[r2SCAN meta-GGA] fluorite CaF2, calcium-site lanthanum (La(Ca)), charge +1, atom: Ca with 8 F at 2.31 to 2.40 Å, 3.9 Å from the defect: ground-state Bader charge of Ca = 1.69 e, Ca Bader charge variation ΔQ with respect to the perfect lattice = 0.00 e